Calculated properties

Compound	Case	Functional	Remark	Energy to split into supported clusters of 4 and 2 atoms [eV]
Cu cluster with 6 atoms on θ-TaN(0001), the next N sites being fully occupied by NH	lowest-energy structure found, unreacted with the surface	r²SCAN+rVV10	this method missed its lab check; a lower flat form between the capping groups may have been missed; rests on an intact structure that is metastable against reacting with the surface; the program warned about an electronic state; the slab's magnetism may be an artefact; a cluster changed between flat and heaped in this method; an idealized termination	1.52